DFT results

Al<sub>2</sub>Si<sub>2</sub>O<sub>7</sub> [#14] was studied in DD-r2SCANH, where its computed bandgap energy equals 9.42 eV.
cubic boron monoarsenide [#216] was studied in TASK, where its computed bandgap energy equals 1.58 eV. As measured, BAs (F-43m) has a band gap of 1.82 eV (zincblende).
monoclinic lanthanum orthotantalate was studied in hybrid DFT (HSE06), where its computed bandgap energy equals 5.06 eV.
Cd<sub>2</sub>Zn<sub>2</sub>TeSe<sub>3</sub> [#5] was studied in DFT (r2SCAN), where its computed bandgap energy equals 1.27 eV.
Within hybrid DFT (HSE06), Al<sub>7</sub>VSi<sub>8</sub>O<sub>28</sub> [#1] is found to have a computed bandgap energy of 3.72 eV.
HfAuGa [#187] was studied in DFT (r2SCAN), where its computed bandgap energy equals 0.00 eV.
Within hybrid DFT (HSE06), Tb<sub>3</sub>GaO<sub>6</sub> [#36] (remark: 4f levels left out) is found to have a computed bandgap energy of 5.33 eV.
Within hybrid DFT (HSE06), Na<sub>7</sub>Al<sub>2</sub>Sb<sub>5</sub> [#11] is found to have a computed bandgap energy of 0.76 eV.
CsCu3Te3 [Cmcm] was studied in hybrid DFT (HSE06), where its computed bandgap energy equals 0.00 eV.
Within hybrid DFT (HSE06), Mn<sub>2</sub>Fe<sub>4</sub>Ga<sub>2</sub>H [#123] is found to have a computed bandgap energy of 0.00 eV.
Bi<sub>4</sub>Cu<sub>4</sub>W<sub>7</sub>TeO<sub>32</sub> [#1] was studied in hybrid DFT (HSE06), where its computed bandgap energy equals 2.41 eV.
In<sub>8</sub>MoAs<sub>7</sub>S<sub>32</sub> [#82] was studied in hybrid DFT (HSE06), where its computed bandgap energy equals 1.49 eV.